InGaZnO4 (P2/m), defect pair of a Li atom occupying a Zn lattice site and a Sn atom occupying an In lattice site (Li_Zn–Sn_In), no cation disorder, lowest-energy defect geometry at each charge by HSE06 hybrid DFT (remark: the pair may not be bound; not checked against measurements) → relaxation volume at charge +1, Fermi level at the top of the valence band -0.6 Å^3, relaxation volume in charge state +1 with the Fermi level at the conduction band minimum 3.1 Å^3
WC (P-6m2), migration of the H interstitial, highest saddle point on the [001] migration path, H adjacent to 1 C by r2SCAN meta-GGA (remark: rough, from a coarse k-mesh) → V_rel 1.7 Å^3
θ-CuAl2 (I4/mcm), Hf atom occupying a Cu lattice site (Hf_Cu) by r2SCAN meta-GGA (remark: not checked against measurements) → V_rel 20.3 Å^3, biaxial strain coefficient of the formation energy, (001) plane, tensile strain positive -145 meV/%, strain derivative of the defect formation energy under uniaxial tension along [100] -46 meV/%
Ge, defect pair of As at a substitutional site and P at a substitutional site (As_Ge–P_Ge), lowest formation energy configuration for each q by r2SCAN meta-GGA (remark: the pair may not be bound) → relaxation volume at charge +1, Fermi level at the top of the valence band 2.7 Å^3, relaxation volume in charge state +1 with the Fermi level at the conduction band minimum 10.2 Å^3, strain derivative of the defect formation energy, dE_f/dε, for biaxial tension in the (001) plane, q = +1, E_F at the VBM -16 meV/%, strain sensitivity of the defect formation energy under [110] uniaxial tensile stress, signed minimum over orientations (q = +1, Fermi level at VBM) -39 meV/%, upper limit over orientations of the formation energy vs. tensile strain slope, uniaxial stress along [110], charge +1, Fermi energy at the valence band edge 24 meV/%
beta-Si3N4 (P6_3/m), Sn atom occupying a Si lattice site (Sn_Si), lowest formation energy configuration for each q by r2SCAN meta-GGA (remark: not checked against measurements) → defect relaxation volume for q = 0 11.7 Å^3, slope of the defect formation energy versus biaxial strain in the (001) plane (tensile positive) for charge state 0 -275 meV/%, lowest slope of formation energy vs. tensile strain among defect orientations, uniaxial stress along [100], charge 0 -102 meV/%, strain sensitivity of the defect formation energy under [100] uniaxial tensile stress, signed maximum over orientations (q = 0) -60 meV/%
cubic BN, B self-interstitial (B_i), lowest formation energy configuration for each q by HSE06 hybrid DFT (remark: not checked against measurements) → relaxation volume at charge +1, Fermi level at the top of the valence band 11.0 Å^3, relaxation volume in charge state +1 with the Fermi level at the conduction band minimum 11.5 Å^3, minimum dE_f/dε over defect orientations for biaxial tensile strain in the (001) plane, q = +1, E_F at the VBM -552 meV/%, largest (most positive) strain derivative of the formation energy among defect orientations, (001) biaxial tension, charge state +1, Fermi level at the valence band maximum -189 meV/%, strain sensitivity of the defect formation energy under [110] uniaxial tensile stress, signed minimum over orientations (q = +1, Fermi level at VBM) -279 meV/%, upper limit over orientations of the formation energy vs. tensile strain slope, uniaxial stress along [110], charge +1, Fermi energy at the valence band edge -95 meV/%
Si, defect pair of C in an interstitial position and N in an interstitial position (C_i–N_i), lowest formation energy configuration for each q by HSE06 hybrid DFT → defect relaxation volume for q = 0 16.8 Å^3, lower bound over defect orientations of the formation energy change per unit tensile biaxial strain in the (001) plane, defect charge 0 -220 meV/%, largest (most positive or least negative) strain derivative of the formation energy among defect orientations, (001) biaxial tension, q = 0 53 meV/%, lowest slope of formation energy vs. tensile strain among defect orientations, uniaxial stress along [110], charge 0 -171 meV/%, strain sensitivity of the defect formation energy under [110] uniaxial tensile stress, signed maximum over orientations (q = 0) 41 meV/%
IrAl (Pm-3m), V_Ir–O complex, O adjacent to 4 Al and 1 Ir by r2SCAN meta-GGA (remark: the real crystal is probably full of vacancies, unlike this ideal one; rough, from a coarse k-mesh) → V_rel -2.5 Å^3
GaN, Au in an interstitial position (Au_i), at the global minimum of its migration energy profile by r2SCAN meta-GGA (remark: not checked against measurements) → relaxation volume at charge +1, Fermi level at the top of the valence band 23.7 Å^3, relaxation volume in charge state +1 with the Fermi level at the conduction band minimum 29.4 Å^3
sinoite (Si2N2O), defect pair of a F atom occupying an O lattice site and O on the N site (F_O–O_N), lowest formation energy configuration for each q by HSE06 hybrid DFT (remark: not checked against measurements) → defect relaxation volume for q = 0 -3.1 Å^3, slope of the defect formation energy versus biaxial strain in the (001) plane (tensile positive) for charge state 0 87 meV/%, dE_f/dε (uniaxial stress ∥ [100], tensile ε > 0, q = 0) 118 meV/%
monoclinic HfO2, defect pair of a Si atom occupying a Hf lattice site and N in an interstitial position (Si_Hf–N_i), lowest formation energy configuration for each q by r2SCAN meta-GGA (remark: not checked against measurements) → relaxation volume at charge +2, Fermi level at the top of the valence band 5.1 Å^3, relaxation volume in charge state +2 with the Fermi level at the conduction band minimum 6.9 Å^3
Ta (Im-3m), Mn at a substitutional site (Mn_Ta) by r2SCAN meta-GGA (remark: it's magnetic in only some functionals) → relaxation volume in a 216-site supercell -4.2 Å^3, minimum interatomic distance between the defect atom and Ta 2.85 angstrom, QTAIM charge of the Mn defect atom -0.26 e, local magnetic moment of the Mn defect atom, positive when parallel to the cell's total moment 3.12 μ_B
Au (Fm-3m), Li on Au's site by r2SCAN meta-GGA (remark: the same calculation in PBEsol missed its lab check) → V_rel -3.8 Å^3, biaxial strain coefficient of the formation energy, (111) plane, tensile strain positive 20 meV/%, strain derivative of the defect formation energy under uniaxial tension along [100] 2 meV/%
m-ZrO2, Ca atom occupying a Zr lattice site (Ca_Zr), lowest formation energy configuration for each q by DD-r²SCAN (remark: a doubtful state; not checked against measurements) → defect relaxation volume for q = 0 5.2 Å^3, slope of the defect formation energy versus biaxial strain in the (001) plane (tensile positive) for charge state 0 -124 meV/%, dE_f/dε (uniaxial stress ∥ [100], tensile ε > 0, q = 0) -44 meV/%
zinc-blende InP (F-43m), vacancy of P next to interstitial H, in its lowest form at each charge by DD-r²SCAN → defect relaxation volume for q = 0 -14.9 Å^3, lower bound over defect orientations of the formation energy change per unit tensile biaxial strain in the (001) plane, defect charge 0 -9 meV/%, largest (most positive or least negative) strain derivative of the formation energy among defect orientations, (001) biaxial tension, q = 0 198 meV/%, lowest slope of formation energy vs. tensile strain among defect orientations, uniaxial stress along [110], charge 0 -4 meV/%, strain sensitivity of the defect formation energy under [110] uniaxial tensile stress, signed maximum over orientations (q = 0) 111 meV/%
beta-Ga2O3 (C2/m), interstitial Ag, in the lowest form on its migration path by HSE06 hybrid DFT (remark: not checked against measurements) → relaxation volume at charge +1, Fermi level at the top of the valence band 17.0 Å^3, relaxation volume in charge state +1 with the Fermi level at the conduction band minimum 24.4 Å^3